{"compound": "tetragonal Pd13Fe3", "space_group": "P4/mmm, No. 123", "method": "r2SCAN meta-GGA", "net spin moment [Bohr magnetons per atom]": 0.91}